When AlTi2AsO8 (C222) (temperature: 300) is calculated with Boltzmann equation in the hybrid HSE06, the mean lattice thermal conductivity in HSE06 at 300 K is 19.0 W/(m K), the lattice thermal conductivity in its worst direction at 300 K by the Boltzmann equation in HSE06 is 18.25 W/(m K), the ratio of the best direction's lattice thermal conductivity to the worst's at 300 K by the Boltzmann equation in HSE06 is 1.08, the mean width of the phonons, as a share of their frequency, at 300 K by the Boltzmann equation in HSE06 is 1.32 % and the share of the lattice thermal conductivity that is tunnelling between modes at 300 K by the Boltzmann equation in HSE06 is 2.57 %.
When CuPt-ordered Ga2AsP (R3m) is calculated with AMSET without the carriers' screening of phonons (r2SCAN's bands fitted to HSE06's, with spin-orbit coupling), the share of polar phonons in the pure crystal's scattering of holes at 900 K is 84 %, the ratio of the best axis's peak power factor with holes at 900 K by AMSET to the worst axis's at that doping is 1.2, the peak power factor with holes at 900 K by AMSET along the best axis is 54.0 μW/(cm K²), the conductivity with 10¹⁹ holes per cm³ at 900 K by AMSET is 69 S/cm and the mobility with 10¹⁹ holes per cm³ at 900 K by AMSET is 43 cm²/(V s).
When Pb4HfMo3O15 (P21) is calculated with r2SCAN+U, the volume is 15.1 Å³/atom.
We ran r2SCAN+rVV10 on rubidium manganese telluride (Rb2Mn3Te4) (No. 72) and found that its largest atomic moment is 4.30 μB, its magnetisation is 0.00 T and its lead of parallel spins over the best other order is -223 meV per magnetic atom.